{"compound": "the reaction Al(CH3)3Cl* → Al(CH3)3* + Cl* on Al/Ir-terminated IrAl(110)", "method": "harmonic transition-state theory on RPBE//rev-vdW-DF2", "remark": "further bonds break past the saddle", "log10 of the forward rate constant in s⁻¹ (200 °C)": 10.9, "log10 of the forward rate constant in s⁻¹ (300 °C)": 11.3, "log10 of the forward rate constant in s⁻¹ (400 °C)": 11.5}
{"compound": "unmodified (-111) face of monoclinic-phase ZrO2", "system": "reaction Zr* + SiBr4(g) → [1 Si in Zr's place]* + ZrBr4(g) at a top Zr atom (originally bonded to 6 O), 1.33 nm² surface cell", "method": "r2SCAN+rVV10", "remark": "not checked against measurements", "reaction energy of the conversion [eV]": 0.65}
{"compound": "sandwich of non-crystalline SiO2 between molybdenum (110) slabs enriched in oxygen by 1.8 atoms per nm²", "system": "Si atom (bonded to 4 O at 1.61 to 1.62 Å; 5.3 Å into the amorphous SiO2 from the electrode's outer plane) in a stack", "method": "LAK ΔSCF on r2SCAN geometries", "remark": "atoms' shifts narrowly missed their lab check; one small model of the interface; the stack has a lower, rebuilt form; the shift's zero is unsure by a few tenths of an eV; the frozen core made Si's shifts 12% too large in test molecules", "core-level Si 2p binding-energy shift (relative to the mean line 3 to 5.5 Å from the metal in the amorphous SiO2) [eV]": -0.07}
{"compound": "substitutional Mg on the Al site at the 180° domain wall lying in the (21-30) plane of wurtzite AlN", "system": "charge state -1, one defect per 81 Å² of an IDB* kinked every 2½ cells, wall step displacing the kinks, -2% biaxial strain perpendicular to the polarization", "method": "HSE06 on r2SCAN+rVV10 geometries", "remark": "not checked against measurements", "barrier for the same area of wall without the defect [eV]": 1.235}
{"compound": "alpha-quartz SiO2", "space_group": "P3221", "system": "Pd on Si's site, net spin 1 μB at charge -1 and 0 μB at charge -2, in a metastable form at charge -2", "method": "DD-r2SCAN", "remark": "a lower electronic state was found; a lower state was found; such values missed their lab check", "relaxation energy (charge -1, from the geometry of charge -2) [eV]": 1.27, "Huang Rhys factor (charge -1, from the geometry of charge -2)": 79, "effective phonon energy (charge -1, along the -1/-2 configuration coordinate) [meV]": 12, "relaxation energy (charge -2, from the geometry of charge -1) [eV]": 1.43, "Huang Rhys factor (charge -2, from the geometry of charge -1)": 56, "effective phonon energy (charge -2, along the -1/-2 configuration coordinate) [meV]": 20}
{"compound": "interstitial H in a non-crystalline In-Ga-Zn mixed oxide (In:Ga:Zn = 3:2:1 by moles of metal)", "system": "Q = +1, μ_3-hydroxo, r(M–O) = 2.04, 2.19, 2.21 Å for M = Ga, Zn, In, shortest r(H···O′) = 2.04 Å", "method": "r2SCAN meta-GGA", "remark": "a learned potential made the glass; this method's wavenumbers just missed their lab check", "harmonic O-H stretch wavenumber [cm-1]": 3594, "O-H bond length [Å]": 0.974, "Bader charge of H [e]": 0.59}
{"compound": "ZrO2 in the polar orthorhombic Pca2_1 structure with La replacing 6.25% and Si replacing 3.12% of the cations, charge-balanced by vacancies on 1.56% of the O sites", "system": "cell relaxed to zero stress, single Zr29La2SiO63 SQS, all units switched together via the tetragonal structure", "method": "r2SCAN+rVV10", "volume per cation site (at the transition state) [Å³]": 34.49, "calculated band gap (at the transition state) [eV]": 4.04}
{"compound": "H-covered Ge(111) with one adatom bound to each topmost Ge", "system": "etch step (*Ge)3GeH + HF(g) + NH3(g) → (*Ge)3GeF + H2(g) + NH3(g) (HF replacing H, with NH3 as the proton's relay), 1.25 nm² surface cell", "method": "HSE06-D3(BJ)//r2SCAN+rVV10 with a ωB97M-V cluster correction", "remark": "r2SCAN+rVV10 missed its lab check on barriers", "activation barrier (from the adsorbed state) [eV]": 1.51, "transition-state energy (relative to the separated reactants) [eV]": 0.74, "reverse barrier (from the adsorbed products) [eV]": 1.32}
{"compound": "Sc-for-Al and O-for-N co-substitution pair at the (10-10) 180° domain wall of wurtzite-structure AlN", "system": "zigzag 180° wall of IDB* type, supercell charge +1, defect coordinates (0.333, 0.667, 0), (-0.333, 0.333, 0) in the cell of the non-polar parent, A = 185 Å² per defect", "method": "HSE06 on r2SCAN+rVV10 geometries", "remark": "not checked against measurements; uncorrected for its images' field, which can attract the wall", "binding energy to the wall (positive if they attract) [eV]": 0.229, "size of its energy difference between the two domains [eV]": 0.000}
{"compound": "stepped 4H-SiC(0001) surface with bilayer steps, H-terminated except at the reaction site", "system": "reaction SiH2(g) + CH3* → CH2(SiH3)* (insertion in a surface bond) at a surface C atom at a step's edge, neighbouring C site occupied by H, cell area 2.62 nm²", "method": "r2SCAN+rVV10", "remark": "not checked against measurements; a structure isn't fully relaxed", "adsorption energy before reaction (negative if bound) [eV]": -0.78, "reaction energy (from the separated reactants to the product) [eV]": -2.45}
{"compound": "surface reaction CHCHCHCHCCH* + O* ⟶ CHCCHCHCCH* + OH* on the Mo(111) slab", "method": "optB88-vdW//rev-vdW-DF2", "remark": "not checked against measurements", "reaction energy (each species adsorbed separately) [eV]": -0.30}
{"compound": "gas-phase reaction CH3C(CH2)CCH → CH2CCCH + CH3", "method": "a collision-limit estimate on ωB97M-V//PBE0-D3(BJ) with Lindemann falloff", "remark": "not checked against measurements", "log10 of an upper bound on the rate constant in s⁻¹ (300 °C, in 100 Pa of N2)": -15.9}
{"compound": "CH2OH* → CHOH* + H* on the Si-terminated (10-11) surface of hexagonal MoSi2", "method": "r2SCAN+rVV10//rev-vdW-DF2", "remark": "not checked against measurements; the surface itself rearranges", "reaction energy (each species adsorbed separately) [eV]": 0.11}
{"compound": "clean copper (111) surface", "system": "reaction Hf(NEtMe)4 → C12H31HfN4* + H* (by C-H scission; Hf(NEtMe)4 = tetrakis(ethylmethylamido)hafnium) at a full inhibitor layer of 3-hexyne (bound by hexyne → C6H9* + ½ H2; 2.7 per nm²), 1.48 nm² supercell", "method": "r2SCAN+rVV10", "remark": "an unconfirmed saddle; the inhibitors move aside, over an unknown barrier", "Bader charge of the reacting Cu atom at the transition state [e]": 0.04, "Bader charge of the reacting C atom at the transition state [e]": 0.54, "Bader charge of the reacting H atom at the transition state [e]": -0.25}
{"compound": "Pca2₁ ZrO2 with Y on 12.5% and Ta on 12.5% of the cation sites", "system": "cell relaxed to zero stress, single Zr24Y4Ta4O64 SQS, all units switched together via the tetragonal structure", "method": "HSE06 on r2SCAN+rVV10 geometries", "remark": "not checked against measurements", "switching barrier [meV per formula unit]": 28.8}
{"compound": "gaseous InF(OH)2", "system": "name: fluorodihydroxoindium", "method": "ωB97M-V without VV10//ωB97X-D3(BJ)", "remark": "not checked against measurements", "mean static electronic polarizability [Å³]": 6.11}
{"compound": "a free-standing (001) film of 6 cation layers cut from polar orthorhombic (Pca21) HfO2", "system": "polar axis c, with 1 × (NH2⁻ added on the positive face and H⁺ added on the negative face) per 26 Å² cell", "method": "HSE06 on r2SCAN+rVV10 geometries", "remark": "not checked against measurements; sensitive to the arrangement of H; the k-mesh can miss a band edge", "electron affinity (from the bulk band edge, polarization's positive face) [eV]": 0.10, "electron affinity (from the bulk band edge, polarization's negative face) [eV]": 1.38}
{"compound": "the gas-phase dissociative ionization e⁻ + Bi(SH)3 → Bi(SH)2 + SH⁺ + 2 e⁻", "method": "PBE0-D3(BJ)//ωB97X-D3(BJ)", "remark": "not checked against measurements", "thermochemical threshold energy at 0 K [eV]": 12.69}
{"compound": "HF2⁻-mediated Si–O bond scission in the SiO2 model cluster Si(OSiH3)2(OH)-OSiH3 in water", "system": "associative attack at 1 molar etchant, with 3 more water molecules included explicitly", "method": "ωB97M-V/SMD//B3LYP-D4", "remark": "this method missed its lab check; the change with temperature is unreliable", "Gibbs energy barrier at 80 °C (largest rise from the reactants or any minimum reached first) [kJ/mol]": 56.3, "log10 of the Eyring rate per bond in s⁻¹ (80 °C, 1 mol/L of etchant)": 4.5}
{"compound": "OH- and NH-terminated β-Si3N4(0001) (6.0 OH/nm², 6.0 NH/nm²)", "system": "reaction Hacac → acac* + H* (by O-H scission, opening one of the surface's Si-N bonds; Hacac = acetylacetone (enol)), 1.50 nm² slab cell, gas phase at 10 Pa", "method": "transition-state theory on rev-vdW-DF2//r2SCAN+rVV10", "remark": "this method missed its lab check on sticking probabilities; the product can fall back, so it assumes a further step that takes 1 s; the slab has a lower form; with estimated vibrations", "log10 of the net rate per site in s⁻¹, ignoring competing reactions (150 °C)": -26.0, "log10 of the net rate per site in s⁻¹, ignoring competing reactions (250 °C)": -23.8, "log10 of the net rate per site in s⁻¹, ignoring competing reactions (350 °C)": -22.3, "log10 of the net rate per site in s⁻¹, ignoring competing reactions (450 °C)": -21.2}
{"compound": "hydrogen interstitial in a-InGaZnO4", "system": "q = +1, hydroxyl site: O coordinated by Ga (1.86 Å), Zn (2.04 Å), Zn (2.48 Å), next O 1.76 Å away from H", "method": "r2SCAN meta-GGA", "remark": "a learned potential made the glass; this method's wavenumbers just missed their lab check", "harmonic O-H stretch wavenumber [cm-1]": 3307, "O-H bond length [Å]": 0.985, "Bader charge of H [e]": 0.62}
{"compound": "gaseous RhCp(C2H4)2", "system": "name: (cyclopentadienyl)bis(ethylene)rhodium", "method": "ωB97X-D3(BJ)", "Hirshfeld charge on the Rh atom [e]": 0.37, "Hirshfeld charge on the cyclopentadienyl ligand [e]": -0.10, "Hirshfeld charge on each ethylene ligand [e]": -0.13}
{"compound": "free-standing (010) slab of monoclinic (P21/c) Hf0.5Zr0.5O2 with 6 cation layers", "system": "alternating Hf/Zr planes, under +3% in-plane biaxial strain, no adsorbates", "method": "r2SCAN+rVV10", "remark": "not checked against measurements", "in-plane stress along the cell's 5.26 Å edge (of the equally strained bulk crystal, positive if tensile) [GPa]": 8.95, "in-plane stress perpendicular to the cell's 5.26 Å edge (of the equally strained bulk crystal, positive if tensile) [GPa]": 7.10, "in-plane shear stress magnitude along the cell's 5.26 Å edge (of the equally strained bulk crystal) [GPa]": 1.17, "surface stress along the cell's 5.26 Å edge (positive if tensile) [N/m]": 3.80, "surface stress perpendicular to the cell's 5.26 Å edge (positive if tensile) [N/m]": 8.03, "magnitude of the shear surface stress along the cell's 5.26 Å edge [N/m]": 0.44}
{"compound": "thermal ALD of Ru on Ru(0001) from Ru(PhEt)(chd), then O3, then H2", "system": "doses: 10 Pa for 2 s then 100 Pa for 10 s then 100 Pa for 10 s, with 5 s purges, PhEt: ethylbenzene, chd: 1,3-cyclohexadiene", "method": "a mean-field microkinetic model on optB88-vdW//rev-vdW-DF2 (worse than guessing on published processes)", "remark": "this model missed its lab check; the model has no sink for the precursor's carbon, so any that stays limits growth; no growth of Ru, with solid RuO2 favoured; that may be false, as this functional puts deposition too far uphill", "net Ru growth per cycle (100 °C) [atoms/nm²]": 0.00}
{"compound": "tetragonal BaTiO3", "space_group": "P4mm", "system": "interstitial Zn, with the pure elements as reservoirs", "method": "HSE06 hybrid DFT", "remark": "the perfect host is probably unstable at 0 K; a lower state may be missing; not checked against measurements", "formation energy with Fermi level in mid gap [eV]": 1.47, "most stable charge with Fermi level in mid gap [e]": 2, "formation energy with Fermi level at valence band top (charge +2) [eV]": -1.90}
{"compound": "In-Ga-Sn-O in the amorphous phase, cation composition In:Ga:Sn = 1:1:1", "method": "HSE06 hybrid DFT", "remark": "a learned potential made the glass; not checked against measurements", "mean electron effective mass [m_e]": 0.248}
{"compound": "Y3Cu4Si4", "space_group": "Immm, no. 71", "system": "crystal structure from r²SCAN, cell edges a, b, c in order of increasing length", "method": "LAK", "mean Fermi velocity [×10⁵ m/s]": 6.13}
{"compound": "the reaction CoH(tmeda)Cl* + H* → Co(tmeda)Cl* + H2* on Al/Co-terminated CoAl(110)", "system": "tmeda: tetramethylethylenediamine", "method": "harmonic transition-state theory on rev-vdW-DF2", "remark": "this method missed its lab check on barriers; the program warned about an electronic state", "log10 of the forward rate constant in s⁻¹ (200 °C, per site at unit coverages)": -6.0, "log10 of the forward rate constant in s⁻¹ (300 °C, per site at unit coverages)": -2.5, "log10 of the forward rate constant in s⁻¹ (400 °C, per site at unit coverages)": -0.1}
{"compound": "H2S on clean Nb(110)", "system": "associative (non-dissociative) adsorption at 0.81 nm⁻²", "method": "r2SCAN+rVV10", "remark": "at best metastable, as a reacted form is lower in r2SCAN+rVV10", "deformation energy of the surface [eV]": 0.09, "deformation energy of the adsorbate [eV]": 0.02, "interaction energy of the deformed adsorbate and surface [eV]": -1.39, "nonlocal dispersion term of the adsorption energy [eV]": -0.21, "zero-point energy change on adsorption [eV]": 0.09, "highest harmonic wavenumber of the adsorbate [cm-1]": 2448}
{"compound": "amorphous hydrogenated silicon carbonitride (a-SiCN:H) containing 39 at.% hydrogen (Si36N22C28H54 model)", "system": "reaction Si-C + HF → Si-F + H-C of one molecule with one Si-C bond, at one 1.92 Å Si–C linkage selected for a low-energy saddle point, target Si bonded to 2 N and 2 C, leaving C to 1 H and 3 Si, with Si–C–X angles of 93°, 102° and 146°", "method": "r2SCAN+rVV10", "remark": "this method missed its lab check on reaction energies; the glass is a bond-switching model", "free energy of reaction (each gas at 1 bar, 25 °C) [eV]": -1.23, "free energy of reaction (each gas at 1 bar, 400 °C) [eV]": -0.65, "free energy of reaction (each gas at 1 bar, 900 °C) [eV]": 0.11}
{"compound": "dissociative ionization of gaseous Rh(NH2)2 by electron impact to give Rh(NH2) + NH2⁺ + 2 e⁻", "method": "ωB97M-V//ωB97X-D3(BJ)", "remark": "not checked against measurements", "thermochemical threshold energy at 0 K [eV]": 13.87}
{"compound": "amorphous In-Zn oxide (In:Zn = 2:1)", "system": "O atom (bonded to 4 In; 3.90 Å from the defect) at interstitial H (charge +1; as a hydroxyl; nearest metals Zn at 2.3 Å, In at 2.6 Å, In at 2.7 Å, In at 2.8 Å and In at 2.8 Å)", "method": "r2SCAN meta-GGA", "remark": "not checked against measurements; a learned potential made the glass; without the cell's charged background, about 0.2 eV higher per unit of positive charge; with the core hole its sign may differ", "initial-state O 1s binding-energy shift (relative to its element's mean in the defect-free film) [eV]": 0.14, "initial-state O 1s binding-energy shift (relative to the same atom without the defect) [eV]": 0.01}